Computed values

Calculations on Pca2₁ ZrO2 with Lu on 12.5% and Nb on 12.5% of the cation sites (zero external stress, single Zr24Lu4Nb4O64 SQS cell, concerted ferroelectric switching by O migration across the cation layers via Pbcm) with HSE06 on r2SCAN+rVV10 geometries yield a calculated band gap (at the transition state) of 4.6 eV.
With HSE06 on r2SCAN+rVV10 geometries, we obtain for Ce-substituted Pca2₁ HfO2, 6.25% of cation sites (epitaxially strained to the (001) plane of the polar phase at 0% biaxial strain, in its own lowest-energy orientation, single Hf30Ce2O64 SQS) (remark: not checked against measurements) a calculated band gap (counting any defect levels) of 4.0 eV.
With HSE06 on r2SCAN+rVV10 geometries, we obtain for Ge-substituted wurtzite Al0.67Sc0.33N (cation-site fraction 12.5%) with compensating cation vacancies (cation-site fraction 4.17%) (0 GPa, Al24Sc16Ge6N48 quasirandom supercell, single configuration) (remark: this method missed its lab check) a calculated band gap (counting any defect levels) of 3.4 eV.
Calculations on non-polar orthorhombic (Pbcn) HfO2 (clamped to the polar phase's (011) plane at +1% biaxial strain, in its own lowest orientation) with r2SCAN meta-GGA (remark: not checked against measurements) yield a calculated band gap of 5.3 eV.
Calculations on TiO2 (anatase) ((112)-oriented film under +1% biaxial strain, space group C2/c) with DFT-LDA (remark: not checked against measurements) yield a calculated band gap of 2.1 eV.
With DFT (PBEsol), we obtain for anatase TiO2 with 5 Ge for Ti in 8 formula units (one quasi-random cell, stress-free, space group P2) (remark: not checked against measurements) a calculated band gap of 2.7 eV.
Calculations on t-ZrO2:Bi (P42/nmc) with 12.5% Bi on the cation sublattice and 3.12% charge-compensating V_O on the O sublattice (0 GPa, Zr28Bi4O62 quasirandom supercell, single configuration) with HSE06 on r2SCAN+rVV10 geometries (remark: not checked against measurements) yield a calculated band gap (counting any defect levels) of 4.4 eV.
Calculations on t-ZrO2:Gd (P42/nmc) with 6.25% Gd on the cation sublattice and 1.56% charge-compensating V_O on the O sublattice (epitaxially strained to the (111) plane of the polar phase at +2% biaxial strain, in its own lowest-energy orientation, single Zr30Gd2O63 SQS) with r2SCAN meta-GGA (remark: not checked against measurements; the tetragonal cell is distorted, and is tetragonal only on average; 4f levels left out) yield a calculated band gap (counting any defect levels) of 4.4 eV.
With HSE06 on r2SCAN+rVV10 geometries, we obtain for vacancy-compensated Bi-doped Pca2₁ HfO2, Bi on 6.25% of cation sites and vacancies on 1.56% of O sites (zero external stress, single Hf30Bi2O63 SQS cell, concerted ferroelectric switching by O migration across the cation layers via Pbcm) a calculated band gap (at the transition state) of 3.9 eV.
Calculations on wurtzite-type Al0.67Sc0.33N with boron substituted on 8.33% of the cation sites ((0001) film, +2% biaxial strain, one Al28Sc16B4N48 SQS) with r2SCAN meta-GGA (remark: the same calculation in HSE06 missed its lab check) yield a calculated band gap (counting any defect levels) of 2.6 eV.
Calculations on Pca21-phase Hf0.5Zr0.5O2 with yttrium on 6.25% of its cation sites, 1.56% of its O sites vacant to compensate and a further 1.56% vacant without compensation (fully relaxed at zero stress, one Hf15Zr15Y2O62 special quasirandom structure, uniform switching path that exchanges the polar and spacer layers) with HSE06 on r2SCAN+rVV10 geometries (remark: an electronic state is unsure) yield a calculated band gap (at the transition state) of 2.1 eV.
With HSE06 on r2SCAN+rVV10 geometries, we obtain for Pca21-phase HfO2 with yttrium on 6.25% of its cation sites, 1.56% of its O sites vacant to compensate and a further 3.12% vacant without compensation (0 GPa, Hf30Y2O61 quasirandom supercell, single configuration) (remark: not checked against measurements; an electronic state is unsure) a calculated band gap (counting any defect levels) of 1.5 eV.
With HSE06 on r2SCAN+rVV10 geometries, we obtain for an SnS-type monolayer of SnS (at -2% strain along the armchair axis with the other axis held, relaxed from a polar start) (remark: not checked against measurements) a calculated band gap of 2.2 eV.
With HSE06 on r2SCAN+rVV10 geometries, we obtain for wurtzite-type Al0.83Sc0.17N with lutetium substituted on 12.5% of the cation sites (stress-free, one Al34Sc8Lu6N48 SQS, most favourable unconstrained ferroelectric reversal path identified in a cell of 48 f.u.) a calculated band gap (at the transition state) of 4.1 eV.
Calculations on t-Hf0.5Zr0.5O2:La (P42/nmc) with 6.25% La on the cation sublattice and 1.56% charge-compensating V_O on the O sublattice (epitaxially strained to the (111) plane of the polar phase at +2% biaxial strain, in its own lowest-energy orientation, single Hf15Zr15La2O63 SQS) with HSE06 on r2SCAN+rVV10 geometries (remark: not checked against measurements; the tetragonal cell is distorted, and is tetragonal only on average) yield a calculated band gap (counting any defect levels) of 5.3 eV.
Calculations on vacancy-compensated Y-doped Pca2₁ HfO2, Y on 6.25% of cation sites and vacancies on 1.56% of O sites ((001) film, +1% biaxial strain, one Hf30Y2O63 SQS) with DFT-LDA (remark: not checked against measurements) yield a calculated band gap (counting any defect levels) of 3.4 eV.
Calculations on the P21/c monoclinic phase of HfO2 with Fe dopants at 18.8% of cation sites and charge-neutralizing O vacancies at 4.69% of sites (0 GPa, Hf26Fe6O61 quasirandom supercell, single configuration) with DFT-LDA (remark: not checked against measurements) yield a calculated band gap (counting any defect levels) of 0.1 eV.
Calculations on wurtzite-type GaN with scandium substituted on 25% of the cation sites (stress-free, one Ga36Sc12N48 SQS, most favourable unconstrained ferroelectric reversal path identified in a cell of 48 f.u.) with HSE06 on r2SCAN+rVV10 geometries yield a calculated band gap (at the transition state) of 3.3 eV.
With HSE06 on r2SCAN+rVV10 geometries, we obtain for polar orthorhombic (Pca21) ZrO2 with Y on 6.25% of the cation sites and compensating vacancies on 1.56% of the O sites (clamped to the polar phase's (111) plane at -2% biaxial strain, in its own lowest orientation, one quasi-random Zr30Y2O63 cell) (remark: not checked against measurements) a calculated band gap (counting any defect levels) of 4.8 eV.
With r2SCAN meta-GGA, we obtain for wurtzite-type GaN with lanthanum substituted on 16.7% of the cation sites ((0001) film, +2% biaxial strain, one Ga40La8N48 SQS) (remark: the same calculation in HSE06 missed its lab check) a calculated band gap (counting any defect levels) of 1.6 eV.
With HSE06 on r2SCAN+rVV10 geometries, we obtain for polar orthorhombic HfO2 whose cation sites are 6.25% Al and 6.25% Sc, with 3.12% of the O sites vacant to compensate (fully relaxed at zero stress, one Hf28Al2Sc2O62 special quasirandom structure, uniform switching path that exchanges the polar and spacer layers) a calculated band gap (at the transition state) of 5.7 eV.
With HSE06 hybrid DFT, we obtain for tetragonal (P42/nmc) Hf0.5Zr0.5O2 with Al on 6.25% of the cation sites, Ga on 6.25% of the cation sites and compensating vacancies on 3.12% of the O sites (stress-free, one quasi-random Hf14Zr14Al2Ga2O62 cell) (remark: not checked against measurements; the tetragonal cell is distorted, and is tetragonal only on average) a calculated band gap (counting any defect levels) of 5.6 eV.
Calculations on wurtzite-type GaN with yttrium substituted on 16.7% of the cation sites ((0001) film, +1% biaxial strain, one Ga40Y8N48 SQS) with r2SCAN+rVV10 (remark: the same calculation in HSE06 missed its lab check) yield a calculated band gap (counting any defect levels) of 2.2 eV.
With r2SCAN meta-GGA, we obtain for wurtzite-type BeO with zinc substituted on 16.7% of the cation sites (0 GPa, Be40Zn8O48 quasirandom supercell, single configuration) (remark: the same calculation in HSE06 missed its lab check) a calculated band gap (counting any defect levels) of 5.4 eV.
With r2SCAN meta-GGA, we obtain for antipolar orthorhombic Pbca Hf0.5Zr0.5O2 with cation fractions of 12.5% gallium and 12.5% niobium (0 GPa, Hf12Zr12Ga4Nb4O64 quasirandom supercell, single configuration) (remark: not checked against measurements) a calculated band gap (counting any defect levels) of 3.4 eV.
Calculations on sphalerite-structure ZnO:Mg (4.17 at.% of cations) (0 GPa, Zn46Mg2O48 quasirandom supercell, single configuration) with DFT-LDA (remark: the same calculation in HSE06 missed its lab check) yield a calculated band gap (counting any defect levels) of 0.8 eV.
With HSE06 on r2SCAN+rVV10 geometries, we obtain for the 180° domain wall parallel to (11-20) in GaP (wurtzite, P6_3mc) (armchair domain wall between opposite polarities, +3% biaxial strain transverse to the polar axis) (remark: not checked against measurements; small changes of the gap are unreliable) a calculated band gap (of a single domain, on the supercell's k-mesh) of 1.6 eV, a calculated band gap (with the walls, on the supercell's k-mesh) of 1.5 eV, an E_VBM − E_VBM(single domain) of 0.05 eV and a conduction band edge relative to a single domain's of -0.01 eV.
Calculations on wurtzite-type AlN with gadolinium substituted on 33.3% of the cation sites ((0001) film, -1% biaxial strain, one Al32Gd16N48 SQS) with r2SCAN meta-GGA (remark: the same calculation in HSE06 missed its lab check; 4f levels left out) yield a calculated band gap (counting any defect levels) of 3.0 eV.
Calculations on polar orthorhombic (Pca21) HfO2 with Si on 3.12% of the cation sites (stress-free, one quasi-random Hf31SiO64 cell, lowest unconstrained path found for polarization reversal in 32 formula units) with HSE06 on r2SCAN+rVV10 geometries yield a calculated band gap (at the transition state) of 6.4 eV.
With HSE06 on r2SCAN+rVV10 geometries, we obtain for AlN:Ca (rock salt, 18.8 cation% Ca, 6.25% of N sites vacant for charge compensation) (0 GPa, Al39Ca9N45 quasirandom supercell, single configuration) (remark: this method missed its lab check) a calculated band gap (counting any defect levels) of 2.9 eV.
Calculations on wurtzite-type Al0.75Sc0.25N with boron substituted on 8.33% of the cation sites (biaxially strained (-2%) (0001) film, single Al32Sc12B4N48 SQS, coherent polarization reversal through the layered hexagonal phase) with HSE06 on r2SCAN+rVV10 geometries yield a calculated band gap (at the transition state) of 3.2 eV.
Calculations on anatase TiO2 with 2 Ga for Ti and 1 Mo for Ti in 16 formula units (lowest arrangement found, stress-free, space group P-4m2) with DD-PBE0 on r2SCAN+rVV10 geometries (remark: not checked against measurements) yield a calculated band gap of 3.7 eV.